First-principles data

crystal  system  theory  remark  equilibrium charge state for E_F = E_VBM of 4H-SiC [e]  stable charge state for E_F at the 4H-SiC conduction band minimum [e]
V_O centre in the near-interface region of the SiO2/4H-SiC(11-20) system  d = 0.6 Å from interface 2 into a-SiO2, first shell 1 C / 1 Si  TASK  one site in one model; shallow levels aren't counted  1  0.00